Calculated properties

Ag3 Ge1 In2 [P6/mmm, No. 191] was studied in MACE-MPA-0 (machine-learned potential), where its elastic stiffness coefficient c44 equals 11.40 GPa, its ν (Hill average) equals 0.359, its longitudinal wave speed cL in a polycrystal equals 3.095 km s⁻¹, its shear sound speed (polycrystalline) equals 1.451 km s⁻¹ and its Debye temperature (elastic) equals 170.9 K. Ge1 O4 Zr1 [I41/amd, No. 141] was studied in PET-MAD-S 1.6 (machine-learned potential), where its elastic stiffness coefficient c44 equals 89.89 GPa, its ν (Hill average) equals 0.312, its longitudinal wave speed cL in a polycrystal equals 7.794 km s⁻¹, its shear sound speed (polycrystalline) equals 4.073 km s⁻¹ and its Debye temperature (elastic) equals 596.0 K. C2 Ta1 Ti3 [P63/mmc, No. 194] was studied in SevenNet-0 (machine-learned potential), where its elastic stiffness coefficient c44 equals 31.19 GPa, its ν (Hill average) equals 0.367, its longitudinal wave speed cL in a polycrystal equals 6.139 km s⁻¹, its shear sound speed (polycrystalline) equals 2.812 km s⁻¹ and its Debye temperature (elastic) equals 400.0 K. Within GFN1-xTB (tight binding), Mg1 Pb3 Se3 Te1 [R3m, No. 160] is found to have an elastic stiffness coefficient c44 of 20.64 GPa, a ν (Hill average) of 0.325, a longitudinal wave speed cL in a polycrystal of 3.138 km s⁻¹, a shear sound speed (polycrystalline) of 1.596 km s⁻¹ and a Debye temperature (elastic) of 175.6 K. O2 Sc2 Se1 [P-3m1, No. 164] was studied in PET-OMAD-S (machine-learned potential), where its elastic stiffness coefficient c44 equals 87.16 GPa, its ν (Hill average) equals 0.272, its longitudinal wave speed cL in a polycrystal equals 6.954 km s⁻¹, its shear sound speed (polycrystalline) equals 3.894 km s⁻¹ and its Debye temperature (elastic) equals 534.8 K. Within EAM (force field), Zr4CoAg [P4/mmm] is found to have an elastic stiffness coefficient c44 of 63.30 GPa, a ν (Hill average) of 0.368, a longitudinal wave speed cL in a polycrystal of 4.486 km s⁻¹, a shear sound speed (polycrystalline) of 2.049 km s⁻¹ and a Debye temperature (elastic) of 253.8 K. Within MACE-MPA-0 (machine-learned potential), Hg4 Mg1 Se2 Te3 [R3m, No. 160] is found to have an elastic stiffness coefficient c44 of 11.18 GPa, a ν (Hill average) of 0.334, a longitudinal wave speed cL in a polycrystal of 2.871 km s⁻¹, a shear sound speed (polycrystalline) of 1.433 km s⁻¹ and a Debye temperature (elastic) of 147.4 K. Within MACE-MPA-0 (machine-learned potential), IrNi2Ge4 [R-3m] is found to have an elastic stiffness coefficient c44 of 60.97 GPa, a ν (Hill average) of 0.347, a longitudinal wave speed cL in a polycrystal of 4.564 km s⁻¹, a shear sound speed (polycrystalline) of 2.209 km s⁻¹ and a Debye temperature (elastic) of 296.4 K. Within PET-OMAD-S (machine-learned potential), As1 P1 Sn1 Zn1 [R3m, No. 160] is found to have an elastic stiffness coefficient c44 of 22.47 GPa, a ν (Hill average) of 0.283, a longitudinal wave speed cL in a polycrystal of 4.414 km s⁻¹, a shear sound speed (polycrystalline) of 2.429 km s⁻¹ and a Debye temperature (elastic) of 281.2 K. ZrTi4VN6 [P3m1] was studied in PET-OMAD-S (machine-learned potential), where its elastic stiffness coefficient c44 equals 190.8 GPa, its ν (Hill average) equals 0.268, its longitudinal wave speed cL in a polycrystal equals 8.787 km s⁻¹, its shear sound speed (polycrystalline) equals 4.949 km s⁻¹ and its Debye temperature (elastic) equals 772.9 K. Hf1 Nb1 Rh6 [P4/mmm, No. 123] was studied in PET-OMat-S (machine-learned potential), where its elastic stiffness coefficient c44 equals 163.8 GPa, its ν (Hill average) equals 0.262, its longitudinal wave speed cL in a polycrystal equals 5.723 km s⁻¹, its shear sound speed (polycrystalline) equals 3.250 km s⁻¹ and its Debye temperature (elastic) equals 435.8 K. Within PET-OMAD-S (machine-learned potential), LiBiTe2 [R-3m] is found to have an elastic stiffness coefficient c44 of 19.21 GPa, a ν (Hill average) of 0.263, a longitudinal wave speed cL in a polycrystal of 2.794 km s⁻¹, a shear sound speed (polycrystalline) of 1.584 km s⁻¹ and a Debye temperature (elastic) of 171.8 K. Within PET-OMAD-S (machine-learned potential), ordered W1.5Mo1.5Al [R32, No. 155] is found to have an elastic stiffness coefficient c44 of 149.7 GPa, a ν (Hill average) of 0.266, a longitudinal wave speed cL in a polycrystal of 5.784 km s⁻¹, a shear sound speed (polycrystalline) of 3.265 km s⁻¹ and a Debye temperature (elastic) of 438.1 K. Within PET-MAD-S 1.6 (machine-learned potential), ordered WGe0.2Si0.8 [P4/mmm, No. 123] is found to have an elastic stiffness coefficient c44 of 138.3 GPa, a ν (Hill average) of 0.348, a longitudinal wave speed cL in a polycrystal of 5.112 km s⁻¹, a shear sound speed (polycrystalline) of 2.470 km s⁻¹ and a Debye temperature (elastic) of 341.4 K. Within MACE-MPA-0 (machine-learned potential), Al4 Ca3 Sn2 [P-62m, No. 189] is found to have an elastic stiffness coefficient c44 of 27.28 GPa, a ν (Hill average) of 0.292, a longitudinal wave speed cL in a polycrystal of 4.600 km s⁻¹, a shear sound speed (polycrystalline) of 2.494 km s⁻¹ and a Debye temperature (elastic) of 287.4 K. Within PET-OMat-S (machine-learned potential), Ru3 Si2 Zr1 [P6/mmm, No. 191] is found to have an elastic stiffness coefficient c44 of 106.2 GPa, a ν (Hill average) of 0.304, a longitudinal wave speed cL in a polycrystal of 6.329 km s⁻¹, a shear sound speed (polycrystalline) of 3.359 km s⁻¹ and a Debye temperature (elastic) of 447.9 K. Cu2 Ru1 V1 [P4/mmm, No. 123] was studied in MACE-MPA-0 (machine-learned potential), where its elastic stiffness coefficient c44 equals 120.7 GPa and its ν (Hill average) equals 0.381. CdZn4SSe4 [R3m] was studied in MACE-MPA-0 (machine-learned potential), where its elastic stiffness coefficient c44 equals 18.35 GPa, its ν (Hill average) equals 0.315, its longitudinal wave speed cL in a polycrystal equals 4.104 km s⁻¹, its shear sound speed (polycrystalline) equals 2.132 km s⁻¹ and its Debye temperature (elastic) equals 245.7 K. As1 In6 N1 P4 [R3, No. 146] was studied in DFT (PBEsol), where its elastic stiffness coefficient c44 equals 25.93 GPa, its ν (Hill average) equals 0.307, its empirically predicted hardness HV equals 4.679 GPa, its longitudinal wave speed cL in a polycrystal equals 4.602 km s⁻¹, its shear sound speed (polycrystalline) equals 2.429 km s⁻¹ and its Debye temperature (elastic) equals 281.2 K. Within PET-OMat-S (machine-learned potential), HfTi2Hg3 [P4/mmm] is found to have an elastic stiffness coefficient c44 of 71.71 GPa, a ν (Hill average) of 0.372, a longitudinal wave speed cL in a polycrystal of 3.449 km s⁻¹, a shear sound speed (polycrystalline) of 1.556 km s⁻¹ and a Debye temperature (elastic) of 193.6 K. ordered InAs0.8Sb0.2 [R3m, No. 160] was studied in DFT-LDA, where its elastic stiffness coefficient c44 equals 23.17 GPa, its ν (Hill average) equals 0.303, its empirically predicted hardness HV equals 3.846 GPa, its longitudinal wave speed cL in a polycrystal equals 3.962 km s⁻¹, its shear sound speed (polycrystalline) equals 2.108 km s⁻¹ and its Debye temperature (elastic) equals 228.7 K. Within SevenNet-l3i5 (machine-learned potential), InAl5As3Bi3 [P3m1] is found to have an elastic stiffness coefficient c44 of 14.26 GPa, a ν (Hill average) of 0.343, a longitudinal wave speed cL in a polycrystal of 3.504 km s⁻¹, a shear sound speed (polycrystalline) of 1.714 km s⁻¹ and a Debye temperature (elastic) of 185.3 K. Within PET-MAD-S 1.6 (machine-learned potential), Ga1 La2 Te1 [R-3m, No. 166] is found to have an elastic stiffness coefficient c44 of 36.23 GPa, a ν (Hill average) of 0.329, a longitudinal wave speed cL in a polycrystal of 3.606 km s⁻¹, a shear sound speed (polycrystalline) of 1.820 km s⁻¹ and a Debye temperature (elastic) of 189.4 K. Within PET-OMat-S (machine-learned potential), Al9 Ca2 La1 [R-3m, No. 166] is found to have an elastic stiffness coefficient c44 of 35.16 GPa, a ν (Hill average) of 0.249, a longitudinal wave speed cL in a polycrystal of 6.159 km s⁻¹, a shear sound speed (polycrystalline) of 3.562 km s⁻¹ and a Debye temperature (elastic) of 428.8 K. Within PET-OMAD-S (machine-learned potential), Au2 Cu1 S4 Sb1 [I-42m, No. 121] is found to have an elastic stiffness coefficient c44 of 5.70 GPa, a ν (Hill average) of 0.470, a longitudinal wave speed cL in a polycrystal of 3.441 km s⁻¹, a shear sound speed (polycrystalline) of 0.817 km s⁻¹ and a Debye temperature (elastic) of 99.78 K. ordered Si0.1Ge0.9 [R3m, No. 160] was studied in MACE-MPA-0 (machine-learned potential), where its elastic stiffness coefficient c44 equals 38.16 GPa, its ν (Hill average) equals 0.258, its empirically predicted hardness HV equals 6.523 GPa, its longitudinal wave speed cL in a polycrystal equals 5.190 km s⁻¹, its shear sound speed (polycrystalline) equals 2.965 km s⁻¹ and its Debye temperature (elastic) equals 344.7 K. Within SevenNet-l3i5 (machine-learned potential), Lu1 Y1 Zr1 [P3m1, No. 156] is found to have an elastic stiffness coefficient c44 of 16.30 GPa, a ν (Hill average) of 0.371, a longitudinal wave speed cL in a polycrystal of 3.633 km s⁻¹, a shear sound speed (polycrystalline) of 1.647 km s⁻¹ and a Debye temperature (elastic) of 182.3 K. B2 In2 P1 Sb3 [P3m1, No. 156] was studied in PET-MAD-S 1.6 (machine-learned potential), where its elastic stiffness coefficient c44 equals 26.33 GPa, its ν (Hill average) equals 0.284, its empirically predicted hardness HV equals 4.888 GPa, its longitudinal wave speed cL in a polycrystal equals 4.327 km s⁻¹, its shear sound speed (polycrystalline) equals 2.375 km s⁻¹ and its Debye temperature (elastic) equals 275.5 K. Within PET-MAD-S 1.6 (machine-learned potential), Ag2 Ca1 Mg2 [I4/mmm, No. 139] is found to have an elastic stiffness coefficient c44 of 20.02 GPa and a ν (Hill average) of 0.360. Ga2In5As2Sb5 [R3m] was studied in MACE-MPA-0 (machine-learned potential), where its elastic stiffness coefficient c44 equals 17.14 GPa, its ν (Hill average) equals 0.307, its empirically predicted hardness HV equals 2.985 GPa, its longitudinal wave speed cL in a polycrystal equals 3.634 km s⁻¹, its shear sound speed (polycrystalline) equals 1.917 km s⁻¹ and its Debye temperature (elastic) equals 200.0 K. CdHgSeTe [R3m] was studied in PET-OMAD-S (machine-learned potential), where its elastic stiffness coefficient c44 equals 9.54 GPa, its ν (Hill average) equals 0.377, its longitudinal wave speed cL in a polycrystal equals 2.980 km s⁻¹, its shear sound speed (polycrystalline) equals 1.323 km s⁻¹ and its Debye temperature (elastic) equals 140.9 K. As2 Bi3 Ga2 In3 [R3m, No. 160] was studied in DFT (PBEsol), where its elastic stiffness coefficient c44 equals 17.38 GPa, its ν (Hill average) equals 0.318, its longitudinal wave speed cL in a polycrystal equals 3.220 km s⁻¹, its shear sound speed (polycrystalline) equals 1.665 km s⁻¹ and its Debye temperature (elastic) equals 175.8 K.